First-principles data

La₂YNi (P4mm, tetragonal), (110) slab, 7.4 Å film by DFT-HSE06 -> density of electronic states g(E) within roughly 0.2 eV on either side of the Fermi level 0.952 states/eV per atom
LaAlGe2 (Cmcm), (001) surface, 9.4 Å film by DFT-HSE06 (remark: doubtful) -> density of electronic states g(E) within roughly 0.2 eV on either side of the Fermi level 0.213 states/eV per atom
Ru₂RhCoAl₄ (R3m, rhombohedral), (11-20) slab, 8.3 Å film by DFT-r2SCAN -> density of electronic states g(E) within roughly 0.2 eV on either side of the Fermi level 0.570 states/eV per atom
Y₂CuGe₆ (Amm2, orthorhombic), (010) slab, 6.0 Å film by DFT-PBEsol -> density of electronic states g(E) within roughly 0.2 eV on either side of the Fermi level 0.475 states/eV per atom
Sc₃GaO (P6₃/mmc, hexagonal), (10-10) slab, 10.5 Å film by r2SCAN+rVV10 -> density of electronic states g(E) within roughly 0.2 eV on either side of the Fermi level 0.968 states/eV per atom
MgLa₂Cu₂ (P4/mbm, tetragonal) by DFT-HSE06 -> density of electronic states g(E) within roughly 0.2 eV on either side of the Fermi level 0.719 states/eV per atom
YScPt (P-62m, hexagonal), (10-10) slab, 12.2 Å film by DFT-r2SCAN -> density of electronic states g(E) within roughly 0.2 eV on either side of the Fermi level 1.128 states/eV per atom
Mg6Pd2Zn (P-3m1), (11-20) surface, 6.9 Å film by DFT-r2SCAN -> density of electronic states g(E) within roughly 0.2 eV on either side of the Fermi level 0.433 states/eV per atom
MgNi (P6₃/mmc, hexagonal), (10-10) slab, 12.9 Å film by DFT-PBEsol -> density of electronic states g(E) within roughly 0.2 eV on either side of the Fermi level 0.636 states/eV per atom
MgLaZn₂In (I-4m2, tetragonal), (100) slab, 4.4 Å film by r2SCAN+D4+SOC -> density of electronic states g(E) within roughly 0.2 eV on either side of the Fermi level 0.991 states/eV per atom
AgBrCl (P21/m), sheet, 2 layers by r2SCAN+D4 -> density of electronic states g(E) within roughly 0.2 eV on either side of the Fermi level 0.698 states/eV per atom
Y₂Rh₂Zn (Immm, orthorhombic), (100) slab, 10.2 Å film by DFT-PBEsol (remark: doubtful) -> density of electronic states g(E) within roughly 0.2 eV on either side of the Fermi level 0.546 states/eV per atom